Computed values

When ScPt2Au in P4/mmm is calculated with r2SCAN, the near-Fermi-level density of states (DOS, window half-width ≈ 0.2 eV) is 0.117 states/eV per atom.